Simulation summary

[HSE06-D3(BJ)//r²SCAN+rVV10] H-terminated Si₀.₅Ge₀.₅(100)-(2×1) (one H per dimer atom), reaction Si-H* + aniline → Si-NHPh* + H2, 1.22 nm² cell (remark: not checked against measurements; one random arrangement of the alloy): reaction energy with the products still adsorbed, referenced to the separated reactants = -0.55 eV, overall energy change of reaction from isolated reactants to isolated products = -0.46 eV, product desorption energy = 0.08 eV
[rev-vdW-DF2//r²SCAN+rVV10] clean Si(001)-2×1, reaction Ge2H6(g) → GeH3* + GeH3* (dissociative adsorption; the two halves go to facing atoms of two dimer rows) at whichever two nearby dimer atoms give the lowest path (bare Si and bare Si), 2.36 nm² cell (remark: not checked against measurements; a state with two lone dangling bonds may have a lower, spin-polarized form): reaction energy ΔE, separated reactants → product = -1.83 eV
[RPBE//r²SCAN+rVV10] clean germanium (001) surface with a 2×1 reconstruction, reaction Ga (adatom) + Ge (top layer) → Ga (top layer) + Ge (adatom) (an adatom's exchange into the top layer), 2.56 nm² cell (remark: not checked against measurements): energy of the products relative to the reactants = 0.36 eV
[RPBE//rev-vdW-DF2] reaction Mo((CH3)3CN)2(N(CH3)2)2(NH2)* → Mo((CH3)3CN)2(HN(CH3)2)(N(CH3)2)(NH)* on Mo/N-terminated β-Mo2N(001) (remark: this method puts whole depositions too far uphill): reaction energy relative to isolated adsorbed species, without coadsorbate interactions = 0.08 eV